Simulation summary

Task: estimate the r2SCAN result for tetragonal Ce1 K1 Se4 (P4/nbm, #125).
Answer: mean atomic volume 29 A^3/atom